Computed values

Within r²SCAN, AlGaSb₂O₈ in P2 (under biaxial strain of -1% in the (001) plane) is found to have a strain energy per atom of 2.610 meV/atom and an avg. in-plane stress (+ = tension) of -4.138 GPa.
corundum-type Ga₂O₃ (+4.5% strain applied along the [11̄00] axis) was studied in PET-OMat-S (machine-learned potential), where its strain energy per atom equals 14.48 meV/atom and its σ (uniaxial, tension positive) equals 9.783 GPa.
Within GGA-PBEsol, TaRuAs in F-43m (-1.5% biaxial strain in the (111) plane) is found to have a strain energy per atom of 8.271 meV/atom and an avg. in-plane stress (+ = tension) of -5.028 GPa.
Within r²SCAN, the gold iridium sulfide AuIrS₂ in R3̄m (-1% strain applied along the [0001] axis) is found to have a strain energy per atom of 1.573 meV/atom and a σ (uniaxial, tension positive) of -2.623 GPa.
Within PET-OMat-S (machine-learned potential), Cs₄Ca₂Te₃S in Cm ([001], [010] shear strain component = +1.5%) is found to have a strain energy per atom of 0.013 meV/atom and a shear component of the stress tensor of 0.027 GPa.
Within r2SCAN+D4, the cesium potassium chloride CsK₃Cl₄ in Cmmm (ε_biax = +4.5% in the (010) plane, all other strains zero) is found to have a strain energy per atom of 17.14 meV/atom and an avg. in-plane stress (+ = tension) of 1.561 GPa.
BSi₂As in I4̄2d (under biaxial strain of -0.75% in the (001) plane) was studied in PET-MAD-S 1.6+D3(BJ) (machine-learned potential), where its strain energy per atom equals 1.148 meV/atom and its avg. in-plane stress (+ = tension) equals -1.524 GPa.
Within SG4, beta-PbO₂ (under biaxial strain of +1% in the (110) plane) is found to have a strain energy per atom of 2.755 meV/atom and an avg. in-plane stress (+ = tension) of 3.379 GPa.
Within GFN1-xTB (tight binding), the indium gallium nitride In₃GaN₄ in I4̄2m (under biaxial strain of +1% in the (001) plane) is found to have a strain energy per atom of 1.073 meV/atom and an avg. in-plane stress (+ = tension) of 1.065 GPa.
Cd₂Zn₃S₂Se₃ in Imm2 (ε_biax = +1.5% in the (001) plane, all other strains zero) was studied in LDA, where its strain energy per atom equals 4.531 meV/atom and its avg. in-plane stress (+ = tension) equals 2.069 GPa.
tetradymite (Bi2Te2S) in R-3m (+1.12% shear strain between [1-100] and [0001]) was studied in r2SCAN+rVV10, where its strain energy per atom equals 0.192 meV/atom and its shear component of the stress tensor equals 0.165 GPa.
Within mBEEF, MgAgAs-type TiPtGe (-0.75% strain applied along the [110] axis) is found to have a strain energy per atom of 0.473 meV/atom and a σ (uniaxial, tension positive) of -1.212 GPa.